LDA gives wurtzite GaN with Y on 16.7% of the cation sites ((0001) film at +3% biaxial strain, one quasi-random Ga40Y8N48 cell, uniform polarization reversal through the layered hexagonal structure) a half the switched polarization along c of 108.6 μC/cm2.